Calculated properties

gas-phase ion-pair formation e⁻ + AsH2(SiMe3) → AsH2⁻ + SiMe3⁺ + e⁻ | ωB97M-V//ωB97X-D3(BJ) (remark: not checked against measurements) | minimum energy thermochemically required for the reaction at 0 K 7.85 eV
the gas-phase dissociative electron attachment e⁻ + AsH2(OSiMe3) → AsH(OSiMe3) + H⁻ | PBE0-D3(BJ)//ωB97X-D3(BJ) (remark: not checked against measurements) | minimum energy thermochemically required for the reaction at 0 K 2.24 eV
the gas-phase dissociative ionization e⁻ + SiF2Br2 → SiFBr2⁺ + F + 2 e⁻ | PBE0-D3(BJ)//ωB97X-D3(BJ) (remark: not checked against measurements) | minimum energy thermochemically required for the reaction at 0 K 14.35 eV
gas-phase dissociative ionization e⁻ + MoO2(OMe) → MoO(OMe) + O⁺ + 2 e⁻ | B2GP-PLYP-D3(BJ)//ωB97X-D3(BJ) (remark: not checked against measurements) | minimum energy thermochemically required for the reaction at 0 K 20.19 eV
the gas-phase dissociative electron attachment e⁻ + InH(OMe) → In(OMe) + H⁻ | PBE0-D3(BJ)//ωB97X-D3(BJ) (remark: not checked against measurements) | minimum energy thermochemically required for the reaction at 0 K 0.28 eV
Ti(NH$_2$)⁻ + NH$_2$ channel of dissociative attachment to Ti(NH$_2$)$_2$ in the gas phase | CCSD(T)//ωB97X-D3(BJ) (remark: not checked against measurements) | minimum energy thermochemically required for the reaction at 0 K 3.35 eV
gas-phase ion-pair formation e⁻ + SnCl3(OMe) → SnCl2(OMe)⁺ + Cl⁻ + e⁻ | PBE0-D3(BJ)//ωB97X-D3(BJ) (remark: not checked against measurements) | minimum energy thermochemically required for the reaction at 0 K 8.33 eV
the gas-phase ion-pair formation e⁻ + GeF4(thf) → GeF4⁻ + THF⁺ + e⁻, thf: tetrahydrofuran | ωB97M-V//ωB97X-D3(BJ) (remark: not checked against measurements) | minimum energy thermochemically required for the reaction at 0 K 8.35 eV
SiFCl⁻ + Cl dissociation channel of electron attachment to an isolated SiFCl$_2$ molecule | CCSD(T)//ωB97X-D3(BJ) (remark: not checked against measurements) | minimum energy thermochemically required for the reaction at 0 K 1.96 eV
the gas-phase ion-pair formation e⁻ + Ta(OEt)2 → Ta(OEt)⁺ + OEt⁻ + e⁻ | PBE0-D3(BJ)//ωB97X-D3(BJ) (remark: not checked against measurements; a ground state's spin is unsure) | minimum energy thermochemically required for the reaction at 0 K 10.00 eV
gas-phase dissociative electron attachment e⁻ + AlCl(NMe2)2 → AlCl(NMe2) + NMe2⁻ | ωB97M-V//ωB97X-D3(BJ) (remark: not checked against measurements) | minimum energy thermochemically required for the reaction at 0 K 3.51 eV
gas-phase ion-pair formation e⁻ + Ta(OEt)5 → Ta(OEt)4⁺ + OEt⁻ + e⁻ | r²SCAN-D4//ωB97X-D3(BJ) (remark: not checked against measurements) | minimum energy thermochemically required for the reaction at 0 K 7.11 eV
the gas-phase dissociative ionization e⁻ + SiMe3(O2CH) → SiMe3⁺ + O2CH + 2 e⁻ | r²SCAN-D4//ωB97X-D3(BJ) (remark: not checked against measurements) | minimum energy thermochemically required for the reaction at 0 K 11.24 eV
gas-phase dissociative electron attachment e⁻ + tmeda → CH3NCH2CH2N(CH3)2 + CH3⁻, parent molecule: tetramethylethylenediamine | CCSD(T)//ωB97X-D3(BJ) (remark: not checked against measurements) | minimum energy thermochemically required for the reaction at 0 K 3.22 eV
the gas-phase dissociative ionization e⁻ + GeFBr → GeF⁺ + Br + 2 e⁻ | r²SCAN-D4//ωB97X-D3(BJ) (remark: not checked against measurements) | minimum energy thermochemically required for the reaction at 0 K 11.34 eV
gas-phase ion-pair formation e⁻ + (CH2SiH2)3 → C3H11Si3⁺ (SMILES [CH]1[SiH2]C[SiH2]C[SiH2]1) (rearranged) + H⁻ + e⁻, parent molecule: 1,3,5-trisilacyclohexane | ωB97M-V//ωB97X-D3(BJ) (remark: not checked against measurements) | minimum energy thermochemically required for the reaction at 0 K 9.22 eV
NH$_2$⁻ formation from gaseous SiF(NH$_2$) by electron-induced ion-pair dissociation, leaving SiF⁺ | r²SCAN-D4//ωB97X-D3(BJ) (remark: not checked against measurements) | minimum energy thermochemically required for the reaction at 0 K 11.50 eV
appearance of Cl⁺ from gaseous RhCl$_2$ under electron impact (co-products: RhCl + 2 e⁻) | CCSD(T)//ωB97X-D3(BJ) (remark: not checked against measurements) | minimum energy thermochemically required for the reaction at 0 K 16.08 eV
PF$_3$⁻ formation from Ru(CO)$_2$(PF$_3$) by gas-phase DEA with loss of neutral Ru(CO)$_2$ | ωB97M-V//ωB97X-D3(BJ) (remark: not checked against measurements) | minimum energy thermochemically required for the reaction at 0 K 1.90 eV
gas-phase dissociative ionization e⁻ + ZnEt(nBu) → Zn(nBu) + C2H5⁺ + 2 e⁻ | PBE0-D3(BJ)//ωB97X-D3(BJ) (remark: not checked against measurements) | minimum energy thermochemically required for the reaction at 0 K 10.87 eV
gas-phase dissociative ionization e⁻ + BMe2I → BMe2 + I⁺ + 2 e⁻ | CCSD(T)//ωB97X-D3(BJ) (remark: not checked against measurements) | minimum energy thermochemically required for the reaction at 0 K 13.91 eV
dissociative (e,2e) ionization of gas-phase FeI(CO)$_2$ to CO⁺ and neutral FeI(CO) | ωB97M-V//ωB97X-D3(BJ) (remark: not checked against measurements) | minimum energy thermochemically required for the reaction at 0 K 14.97 eV
the gas-phase dissociative electron attachment e⁻ + TiF2Cl → TiF2 + Cl⁻ | r²SCAN-D4//ωB97X-D3(BJ) (remark: not checked against measurements) | minimum energy thermochemically required for the reaction at 0 K 1.35 eV
appearance of H⁺ from gaseous GeHFCl$_2$ under electron impact (co-products: GeFCl$_2$ + 2 e⁻) | B2GP-PLYP-D3(BJ)//ωB97X-D3(BJ) (remark: not checked against measurements) | minimum energy thermochemically required for the reaction at 0 K 16.93 eV
gas-phase dissociative electron attachment e⁻ + Si(iPr)Cl3 → SiCl3 + iPr⁻ | PBE0-D3(BJ)//ωB97X-D3(BJ) (remark: not checked against measurements) | minimum energy thermochemically required for the reaction at 0 K 3.94 eV
the gas-phase dissociative ionization e⁻ + GeFI2 → GeI2⁺ + F + 2 e⁻ | r²SCAN-D4//ωB97X-D3(BJ) (remark: not checked against measurements) | minimum energy thermochemically required for the reaction at 0 K 12.41 eV
gas-phase dissociative electron attachment e⁻ + SnH2(tBu) → SnH2 + tBu⁻ | ωB97M-V//ωB97X-D3(BJ) (remark: not checked against measurements) | minimum energy thermochemically required for the reaction at 0 K 1.46 eV
gas-phase Co(CO)$_2$⁺ production via e⁻ + Co(CO)$_3$ → Co(CO)$_2$⁺ + CO + 2e⁻ | CCSD(T)//ωB97X-D3(BJ) (remark: not checked against measurements; some of this molecule's thresholds have a large triples correction; spin-contaminated) | minimum energy thermochemically required for the reaction at 0 K 8.38 eV
MoF$_5$⁺ + H + 2e⁻ channel in electron ionization of gaseous MoHF$_5$ | B2GP-PLYP-D3(BJ)//ωB97X-D3(BJ) (remark: not checked against measurements) | minimum energy thermochemically required for the reaction at 0 K 11.06 eV
ion-pair production in the gas phase (e + CFI$_2$ → CFI⁺ + I⁻ + e) | PBE0-D3(BJ)//ωB97X-D3(BJ) (remark: not checked against measurements) | minimum energy thermochemically required for the reaction at 0 K 7.86 eV
gas-phase dissociative ionization e⁻ + MoCp2(OH) → MoCp(OH)⁺ + Cp + 2 e⁻ | ωB97M-V//ωB97X-D3(BJ) (remark: not checked against measurements) | minimum energy thermochemically required for the reaction at 0 K 9.41 eV
dissociative (e,2e) ionization of gas-phase Ru(CO)$_4$(OH$_2$) to CO⁺ and neutral Ru(CO)$_3$(OH$_2$) | B2GP-PLYP-D3(BJ)//ωB97X-D3(BJ) (remark: not checked against measurements) | minimum energy thermochemically required for the reaction at 0 K 15.07 eV